When CoSn4 (space group P4/mmm) is calculated with r2SCAN meta-GGA, the product of resistivity and electron mean free path along the least favourable axis is 23.2 ×10⁻¹⁶ Ω m². We ran r2SCAN meta-GGA on Cu2In3Y (space group P6/mmm) and found that its product of resistivity and electron mean free path along the least favourable axis is 22.8 ×10⁻¹⁶ Ω m². When Ga5Rh3 (space group P-1) is calculated with r2SCAN meta-GGA, the product of resistivity and electron mean free path along the least favourable axis is 59.7 ×10⁻¹⁶ Ω m². We ran r2SCAN meta-GGA on Au2CaGa2Mg2 (space group R-3m) and found that its product of resistivity and electron mean free path along the least favourable axis is 16.1 ×10⁻¹⁶ Ω m².